DFT results

At the r2SCAN meta-GGA level, Ag1 Al2 O4 Pt1 (P2/m) shows a volume of 10.7 Å³ per atom.
At the r2SCAN+rVV10 level, As1 In2 Pb2 (P-4m2) shows a formation energy of 0.08 eV per atom.
According to r2SCAN with independent particles and HSE06's gap, at 589 nm, Hf1 O6 Ti1 Tl4 (Amm2) has a birefringence at 589 nm, if that lies below the direct gap of 0.063 and a refractive index at 589 nm, if that lies below the direct gap of 2.22.
According to r2SCAN meta-GGA, LiCm7O12 (R-3) (remark: the magnetic order is undecided) has a largest atomic moment of 6.23 μB, a magnetisation of 0.00 T, a size of the spin polarisation at Fermi level of 0.00 % and a lead of parallel spins over the best other order of -1 meV per magnetic atom.
At the TASK level, Ge2SeCl2 (R3m) shows a theoretical excess of the least direct gap over the band gap in TASK of 0.00 eV.
At the r2SCAN+rVV10 level, the (11-20) surface of ScSbTe3 (R3m) shows a surface energy of 0.64 J/m².
According to r2SCAN meta-GGA, LiIn4Se5 (P-3m1) has a theoretical band gap of 0.69 eV.
According to r2SCAN+rVV10, Ga2 S3 (Imm2) has a magnetic moment of 0.00 μB per atom.
According to r2SCAN meta-GGA, a (110)-oriented surface of Hg1 Tl1 Zn10 (I41/amd) has a surface energy of 0.61 J/m².
At the HSE06 hybrid DFT level, ZnGa4As4S (Imm2) shows a theoretical least direct gap of 1.55 eV.
At the HSE06 hybrid DFT level, Cu4 Mg1 Nb2 Te8 (I-42m) shows a theoretical band gap of 1.55 eV.
At the r2SCAN+rVV10 level, Pd3AuBi8 (R-3) shows a magnetic moment of 0.00 μB per atom.